## CuThNSe (P4/nmm)
HSE06 results
theoretical least direct gap: 2.26 eV

## BiRhTe (P2₁3)
r2SCAN results
theoretical least direct gap: 0.50 eV